Computed values

- monoclinic Zn4Ru6SiGe in C2/m: r2SCAN density of states within about 0.4 eV of the Fermi level 0.938 states/eV per atom, highest zone-centre vibration of the computed cell 366.5 cm⁻¹, energy of mixing from Ru3Zn2Si and Ru3Zn2Ge in the Cmmm structure 2.501 meV/atom